Computed values

the reaction CH3CHCH2* → CH3CCH2* + H* on Al/Rh-terminated RhAl(110) by harmonic transition-state theory on r2SCAN+rVV10//rev-vdW-DF2 (remark: the same calculation in rev-vdW-DF2 missed its lab check on barriers) → log10 kf(200 °C) in s⁻¹ 5.4, log10 kf(300 °C) in s⁻¹ 6.6, log10 kf(400 °C) in s⁻¹ 7.5, log10 of the site-normalized backward rate constant in s⁻¹ at unit coverages, 300 °C 8.7, log10 of the reactive sticking coefficient at 300 °C -0.6
β-Si3N4(0001) with 6.0 NH2 and 6.0 NH per nm², band of the antisymmetric N-H stretch of weakly hydrogen-bonded NH2 bonded to Si (3 modes per cell) at the reacting site before the step N-H* + HfCp(NMe2)3 → N-Hf(C5H5)(NMe2)2* + HNMe2, 1.5 nm² cell by rev-vdW-DF2 → average interatomic distance in the bonds that stretch 1.021 Å